formula  space group  system  method  remark  result
tetragonal Mn4 Ni5  I4/mmm, #139  under biaxial strain of +3% in the (001) plane  GAM  not the ground state  N(E) within ~0.2 eV of E_F 0.820 states/eV per atom; electron spin polarization in an energy window around E_F -44.74 %; maximum spin magnetic moment on a single atom 3.527 Bohr magnetons
monoclinic C3 Cr2 Lu2  C2/m, #12  -  WC  doubtful: the average over energy may be far from the value at the Fermi level itself, and can even change the other way  N(E) within ~0.2 eV of E_F 0.607 states/eV per atom
AuPb  P63/mmc  on the lattice of AuSn  optB88-vdW  -  N(E) within ~0.2 eV of E_F 0.315 states/eV per atom; average Fermi velocity 12.50 10⁵ m/s; shear modulus (VRH average) 17.19 GPa; VRH-averaged elastic modulus E 48.51 GPa; single-crystal elastic constant C11 103.3 GPa; single-crystal elastic constant C12 89.23 GPa
hexagonal Se1 V1  P63/mmc, #194  -  DFT (LDA)  not the ground state  N(E) within ~0.2 eV of E_F 1.200 states/eV per atom; average Fermi velocity 2.086 10⁵ m/s; electron spin polarization in an energy window around E_F 63.47 %; maximum spin magnetic moment on a single atom 2.040 Bohr magnetons
rhombohedral Ca1 O4 Pu1  R-3m, #166  -  PBEsol+SOC  doubtful  N(E) within ~0.2 eV of E_F 0.654 states/eV per atom
Rh2Pd2SbAs  P4mm  +2% uniaxial strain along [110], other dimensions held  DFT-HSE06  -  N(E) within ~0.2 eV of E_F 0.125 states/eV per atom
Ag2O  R-3m  +3.6% biaxial strain in the (0001) plane, other dimensions held  DFT-r2SCAN  -  N(E) within ~0.2 eV of E_F 0.667 states/eV per atom; strain energy E_s 19.74 meV atom⁻¹; mean biaxial stress (tension positive) 5.872 GPa
orthorhombic ordered Hf0.25Ti0.75Si  Pmmm, #47  -  vdW-DF-cx  -  N(E) within ~0.2 eV of E_F 0.566 states/eV per atom